{"compound": "Cs₄Na₂Li₂TeSe₃", "space_group": "Fmm2", "method": "PBEsol", "electron band mass [m0]": 0.24}
{"compound": "Cs₂IBr₃", "space_group": "Cm", "method": "mTASK", "remark": "doubtful", "electron band mass [m0]": 3.64}
{"compound": "InSbS", "space_group": "C2/m", "method": "HSEsol", "electron band mass [m0]": 0.19}
{"compound": "HgAl₂SnO₆", "space_group": "R3̄", "method": "r2SCAN", "electron band mass [m0]": 0.33}
{"compound": "CdHg2Zn2Te5", "space_group": "C2", "method": "AM05", "electron band mass [m0]": 0.03}
{"compound": "Ge₂SnF₈", "space_group": "C2/m", "method": "vdW-DF-cx", "electron band mass [m0]": 1.35}
{"compound": "InTe", "space_group": "R-3m", "system": "sheet, 2 layers", "method": "rVV10", "electron band mass [m0]": 0.11}
{"compound": "Zn₂Ta₃NbN₈", "space_group": "R3̄m", "method": "r2SCAN", "electron band mass [m0]": 0.20}
{"compound": "MgLa2ZrO6", "space_group": "P21/c", "method": "r2SCAN+D3(BJ)", "remark": "doubtful", "electron band mass [m0]": 2.77}
{"compound": "VS₂N₃Cl₂", "space_group": "P1̄", "method": "rev-vdW-DF2", "remark": "doubtful", "electron band mass [m0]": 6.33}
{"compound": "Al₂In₂AsSb₃", "space_group": "C2", "method": "OFR2", "electron band mass [m0]": 0.06}
{"compound": "GeI₂ (germanium diiodide)", "space_group": "P6₃mc", "method": "rev-vdW-DF2", "electron band mass [m0]": 0.31}